First-principles data

crystal, space group, method, result
FrKSnS3, C2/m, r²SCAN+rVV10, zz component of the Sn electric-field-gradient tensor in its principal axis system -14.6 ×10²¹ V/m²; tin electric field gradient (EFG) asymmetry parameter 0.95
CsSn4O8, I4/m, DFT-r2SCAN, zz component of the Cs electric-field-gradient tensor in its principal axis system 6.60 ×10²¹ V/m²; cesium electric field gradient (EFG) asymmetry parameter 0.00; absolute value of the nuclear quadrupole coupling constant of cesium 0.548 MHz; highest NQR transition frequency for Cs 0.117 MHz; zz component of the Sn electric-field-gradient tensor in its principal axis system 6.67 ×10²¹ V/m²; tin electric field gradient (EFG) asymmetry parameter 0.12
Li6Nb2O7, P-1, DFT-r2SCAN, zz component of the Nb electric-field-gradient tensor in its principal axis system -2.92 ×10²¹ V/m²; niobium electric field gradient (EFG) asymmetry parameter 0.16; absolute value of the nuclear quadrupole coupling constant of niobium 22.6 MHz; highest NQR transition frequency for Nb 3.76 MHz
Sc3MgGa2, P-3m1, DFT-r2SCAN, zz component of the Mg electric-field-gradient tensor in its principal axis system -0.22 ×10²¹ V/m²; magnesium electric field gradient (EFG) asymmetry parameter 0.00; absolute value of the nuclear quadrupole coupling constant of magnesium 1.06 MHz; highest NQR transition frequency for Mg 0.317 MHz
Cd2Sn2Sb3As, C2, r²SCAN+rVV10, zz component of the Cd electric-field-gradient tensor in its principal axis system 2.07 ×10²¹ V/m²; cadmium electric field gradient (EFG) asymmetry parameter 0.94; zz component of the Sn electric-field-gradient tensor in its principal axis system -1.62 ×10²¹ V/m²; tin electric field gradient (EFG) asymmetry parameter 0.82; zz component of the As electric-field-gradient tensor in its principal axis system -14.6 ×10²¹ V/m²; arsenic electric field gradient (EFG) asymmetry parameter 0.72
Cs5NbO4F2, Amm2, r²SCAN+rVV10, zz component of the Nb electric-field-gradient tensor in its principal axis system 0.88 ×10²¹ V/m²; niobium electric field gradient (EFG) asymmetry parameter 0.85; absolute value of the nuclear quadrupole coupling constant of niobium 6.79 MHz; highest NQR transition frequency for Nb 1.06 MHz; zz component of the F electric-field-gradient tensor in its principal axis system 0.97 ×10²¹ V/m²; fluorine electric field gradient (EFG) asymmetry parameter 0.54
GaSeF, Pnnm, r²SCAN+rVV10, zz component of the F electric-field-gradient tensor in its principal axis system 12.0 ×10²¹ V/m²; fluorine electric field gradient (EFG) asymmetry parameter 0.06
CoMn2Ti2S8, C2/m, DFT-r2SCAN, zz component of the Co electric-field-gradient tensor in its principal axis system 1.68 ×10²¹ V/m²; cobalt electric field gradient (EFG) asymmetry parameter 0.02; absolute value of the nuclear quadrupole coupling constant of cobalt 17.1 MHz; highest NQR transition frequency for Co 3.66 MHz; zz component of the Mn electric-field-gradient tensor in its principal axis system 1.80 ×10²¹ V/m²; manganese electric field gradient (EFG) asymmetry parameter 0.25
Si2TeSe3, Cm, r²SCAN+rVV10, zz component of the Si electric-field-gradient tensor in its principal axis system -0.41 ×10²¹ V/m²; silicon electric field gradient (EFG) asymmetry parameter 0.82; zz component of the Te electric-field-gradient tensor in its principal axis system -56.4 ×10²¹ V/m²; tellurium electric field gradient (EFG) asymmetry parameter 0.41
C2H10N2O12S4Zn3, C2/c, r²SCAN+rVV10, zz component of the N electric-field-gradient tensor in its principal axis system 2.27 ×10²¹ V/m²; nitrogen electric field gradient (EFG) asymmetry parameter 0.14; absolute value of the nuclear quadrupole coupling constant of nitrogen 1.12 MHz; highest NQR transition frequency for N 0.881 MHz; zz component of the C electric-field-gradient tensor in its principal axis system 3.75 ×10²¹ V/m²; carbon electric field gradient (EFG) asymmetry parameter 0.38
CsTlIn2I8, R-3, r²SCAN+rVV10, zz component of the Cs electric-field-gradient tensor in its principal axis system -2.42 ×10²¹ V/m²; cesium electric field gradient (EFG) asymmetry parameter 0.00; absolute value of the nuclear quadrupole coupling constant of cesium 0.201 MHz; highest NQR transition frequency for Cs 0.043 MHz; zz component of the Tl electric-field-gradient tensor in its principal axis system -0.111 ×10²¹ V/m²; thallium electric field gradient (EFG) asymmetry parameter 0.00
Tl(NH3)2Br, C2/c, r²SCAN+rVV10, zz component of the Br electric-field-gradient tensor in its principal axis system 3.01 ×10²¹ V/m²; bromine electric field gradient (EFG) asymmetry parameter 0.49; absolute value of the nuclear quadrupole coupling constant of bromine 22.4 MHz; highest NQR transition frequency for Br 11.7 MHz
MnCrTeO6, C2/c, r²SCAN+U, zz component of the Mn electric-field-gradient tensor in its principal axis system -4.19 ×10²¹ V/m²; manganese electric field gradient (EFG) asymmetry parameter 0.51; absolute value of the nuclear quadrupole coupling constant of manganese 33.4 MHz; highest NQR transition frequency for Mn 9.58 MHz; zz component of the Cr electric-field-gradient tensor in its principal axis system 1.18 ×10²¹ V/m²; chromium electric field gradient (EFG) asymmetry parameter 0.58
Cs2TiTe2S, C2/m, r²SCAN+rVV10, zz component of the Ti electric-field-gradient tensor in its principal axis system 3.39 ×10²¹ V/m²; titanium electric field gradient (EFG) asymmetry parameter 0.39; absolute value of the nuclear quadrupole coupling constant of titanium 20.2 MHz; highest NQR transition frequency for Ti 4.27 MHz; zz component of the S electric-field-gradient tensor in its principal axis system -1.21 ×10²¹ V/m²; sulfur electric field gradient (EFG) asymmetry parameter 0.87
La2Pt4Zn3Al, P-4m2, DFT-r2SCAN, zz component of the La electric-field-gradient tensor in its principal axis system -2.12 ×10²¹ V/m²; lanthanum electric field gradient (EFG) asymmetry parameter 0.77; absolute value of the nuclear quadrupole coupling constant of lanthanum 10.5 MHz; highest NQR transition frequency for La 2.12 MHz; zz component of the Al electric-field-gradient tensor in its principal axis system -0.82 ×10²¹ V/m²; aluminum electric field gradient (EFG) asymmetry parameter 0.00
Na2Sc2ZrSe6, C2/m, r²SCAN+rVV10, zz component of the Na electric-field-gradient tensor in its principal axis system -0.187 ×10²¹ V/m²; sodium electric field gradient (EFG) asymmetry parameter 0.14; absolute value of the nuclear quadrupole coupling constant of sodium 0.470 MHz; highest NQR transition frequency for Na 0.236 MHz; zz component of the Sc electric-field-gradient tensor in its principal axis system -0.40 ×10²¹ V/m²; scandium electric field gradient (EFG) asymmetry parameter 0.77